* Sc5Si2Bi (I4/mcm): r2SCAN magnetization M 0.26 Bohr magnetons per atom
* Sr5Au2Bi5 (C2/m): r²SCAN+rVV10 maximum ρλ over the transport axes 103 ×10⁻¹⁶ Ω m²
* C3H9F5OSiTe (P21/c): r²SCAN+rVV10 E_f -0.96 eV per atom
* GdMoO4Cl (C2/m): r2SCAN magnetization M 0.00 Bohr magnetons per atom